Calculated properties

clean TiN(100), SiH2I2 adsorbed on a full inhibitor layer of aniline (bound by aniline → C6H6N* + ½ H2; 4.5 per nm²), less one molecule per cell,, 1.78 nm² supercell
functional: optB88-vdW//r2SCAN+rVV10
remark: not checked against measurements
molecular adsorption energy, E(surface + molecule) − E(surface) − E(molecule): -0.90 eV

amorphous Si3N4 with 4.3 NH2 and 4.3 NH per nm², pivalic acid adsorbed, 1.16 nm² cell
functional: r2SCAN+rVV10
remark: not checked against measurements; one patch of a glass that a learned potential made; the slab has a lower form
molecular adsorption energy, E(surface + molecule) − E(surface) − E(molecule): -1.08 eV

amorphous SiO2 with 4.1 OH per nm², bis(cyclopentadienyl)dimethylhafnium adsorbed on a full inhibitor layer of bis(dimethylamino)dimethylsilane (bound by SiMe2(NMe2)2 + H* → SiC4H12N* + C2H7N; 2.1 per nm²), 1.45 nm² cell
functional: ωB97M-V//r2SCAN+rVV10
remark: not checked against measurements; one patch of a glass that a learned potential made; the slab has a lower form
molecular adsorption energy, E(surface + molecule) − E(surface) − E(molecule): -0.96 eV

W (110), bare, (diethylamino)trimethylsilane adsorbed, 1.13 nm² supercell
functional: r2SCAN+rVV10
molecular adsorption energy, E(surface + molecule) − E(surface) − E(molecule): -1.18 eV

non-crystalline HfO2 with 6.7 surface OH groups per square nanometer, (cyclopentadienyl)tris(dimethylamido)hafnium adsorbed on a full inhibitor layer of methanethiol (bound by MeSH + OH* → CH3S* + H2O; 3.3 per nm²), less one molecule per cell,, 1.19 nm² supercell
functional: optB88-vdW//r2SCAN+rVV10
remark: not checked against measurements; one patch of a glass that a learned potential made
molecular adsorption energy, E(surface + molecule) − E(surface) − E(molecule): -1.45 eV

Ru (0001), bare, (ethylcyclopentadienyl)(pyrrolyl)ruthenium adsorbed on a full inhibitor layer of (dimethylamino)trimethylsilane (bound by SiMe3(NMe2) → SiC5H14N* + ½ H2; 1.9 per nm²), 1.57 nm² supercell
functional: optB88-vdW//r2SCAN+rVV10
remark: not checked against measurements
molecular adsorption energy, E(surface + molecule) − E(surface) − E(molecule): -0.83 eV

non-crystalline Al2O3 with 7.2 surface OH groups per square nanometer, 1,3-diisopropylimidazol-2-ylidene adsorbed, 2.22 nm² supercell
functional: optB88-vdW//r2SCAN+rVV10
remark: not checked against measurements; one patch of a glass that a learned potential made; the slab has a lower form
molecular adsorption energy, E(surface + molecule) − E(surface) − E(molecule): -2.28 eV

non-crystalline TiO2 with 4.1 surface OH groups per square nanometer, tetrakis(dimethylamido)titanium adsorbed on a full inhibitor layer of bis(dimethylamino)dimethylsilane (bound by SiMe2(NMe2)2 + H* → SiC4H12N* + C2H7N; 2.0 per nm²), 1.46 nm² supercell
functional: HSE06-D3(BJ)//r2SCAN+rVV10
remark: not checked against measurements; one patch of a glass that a learned potential made
molecular adsorption energy, E(surface + molecule) − E(surface) − E(molecule): -0.99 eV

2×1-reconstructed Si(100) with both atoms of each dimer terminated by one H apiece, HfCl4 adsorbed on a full inhibitor layer of butylphosphonic acid (bound by BuPO3H2 + H* → PC4H10O3* + H2; 5.1 per nm²), less one molecule per cell,, 1.18 nm² supercell
functional: HSE06-D3(BJ)//r2SCAN+rVV10
remark: not checked against measurements
molecular adsorption energy, E(surface + molecule) − E(surface) − E(molecule): -1.14 eV

amorphous MoO3 with an OH density of 4.1 nm⁻², as a model of native Mo oxide, H2O adsorbed on a full inhibitor layer of (dimethylamino)trimethylsilane (bound by SiMe3(NMe2) + H* → SiC3H9* + C2H7N; 2.7 per nm²), 1.46 nm² supercell
functional: HSE06-D3(BJ)//r2SCAN+rVV10
remark: r2SCAN+rVV10 missed its lab check on layers' densities and losses; one patch of a glass that a learned potential made
molecular adsorption energy, E(surface + molecule) − E(surface) − E(molecule): -0.29 eV

OH-covered Cu2O(100) (5.6 bridging OH per nm²), a model for native Cu oxide, tricarbonyl(trimethylenemethane)ruthenium adsorbed on a full inhibitor layer of acetic acid (bound by AcOH + OH* → C2H3O2* + H2O; 5.6 per nm²), 1.43 nm² supercell
functional: HSE06-D3(BJ)//r2SCAN+rVV10
remark: not checked against measurements
molecular adsorption energy, E(surface + molecule) − E(surface) − E(molecule): -0.44 eV

Mo (110), bare, Mo(CO)6 adsorbed on a full inhibitor layer of pyrrole (bound by pyrrole → C4H4N* + ½ H2; 4.6 per nm²), less one molecule per cell,, 1.54 nm² supercell
functional: r2SCAN+rVV10
remark: not checked against measurements
molecular adsorption energy, E(surface + molecule) − E(surface) − E(molecule): -0.57 eV

non-crystalline Ta2O5 with 4.7 surface OH groups per square nanometer, butanethiol adsorbed, 1.27 nm² supercell
functional: optB88-vdW//r2SCAN+rVV10
remark: not checked against measurements; one patch of a glass that a learned potential made; the slab has a lower form
molecular adsorption energy, E(surface + molecule) − E(surface) − E(molecule): -1.41 eV

Cu (111), bare, tricarbonyl(trimethylenemethane)ruthenium adsorbed on a full inhibitor layer of benzenethiol (bound by PhSH → C6H5S* + ½ H2; 5.4 per nm²), 1.48 nm² supercell
functional: r2SCAN+rVV10
remark: not checked against measurements
molecular adsorption energy, E(surface + molecule) − E(surface) − E(molecule): -0.39 eV

a-WO3 with 4.1 OH/nm² (W native oxide model), bis(ethylcyclopentadienyl)ruthenium adsorbed on a full inhibitor layer of trimethoxy(propyl)silane (bound by Si(nPr)(OMe)3 + H* → SiC5H13O2* + CH4O; 2.0 per nm²), less one molecule per cell,, 1.46 nm² supercell
functional: rev-vdW-DF2//r2SCAN+rVV10
remark: not checked against measurements; one patch of a glass that a learned potential made
molecular adsorption energy, E(surface + molecule) − E(surface) − E(molecule): -1.00 eV

hydroxylated m-ZrO2(-111) with 4.5 bridging OH/nm², bis(ethylcyclopentadienyl)ruthenium adsorbed on a full inhibitor layer of trimethoxy(propyl)silane (bound by Si(nPr)(OMe)3 + H* → SiC5H13O2* + CH4O; 2.3 per nm²), less one molecule per cell,, 1.33 nm² supercell
functional: r2SCAN+rVV10
remark: not checked against measurements
molecular adsorption energy, E(surface + molecule) − E(surface) − E(molecule): -1.19 eV

amorphous Si2N2O with 1.7 NH2, 3.4 OH and 3.4 NH per nm², RuO4 adsorbed, 1.18 nm² cell
functional: rev-vdW-DF2//r2SCAN+rVV10
remark: not checked against measurements; an electron probably moves on adsorption; one patch of a glass that a learned potential made; the slab has a lower form
molecular adsorption energy, E(surface + molecule) − E(surface) − E(molecule): -0.41 eV

bare TiSi2 (C54) (001), MoO2Br2 adsorbed, 1.57 nm² supercell
functional: rev-vdW-DF2//r2SCAN+rVV10
remark: not checked against measurements; includes a rearrangement of the surface; the slab has a lower form
molecular adsorption energy, E(surface + molecule) − E(surface) − E(molecule): -5.47 eV